Calculated properties

r²SCAN predicts that an ordered alloy with Re substituting for 1 of 16 W atoms in wolfram (Im3̄m, no. 229) (neutral W₁₅Re supercell, space group Pm-3m) (remark: good to about 1 Å³) has a solute-induced change in volume ΔV per atom of rhenium, referenced to the pure matrix of -1.2 Å3.